MoRu6Co in Cmm2, +0.8% uniaxial strain along [010]
functional: r²SCAN
atomic volume: 13.5 Å^3/atom

rhombohedral SrGa$_2$As$_2$ in R-3m
functional: SevenNet-l3i5 (machine-learned potential)
remark: without LO-TO splitting
highest phonon wavenumber at q = 0 (without LO–TO splitting): 191 cm⁻¹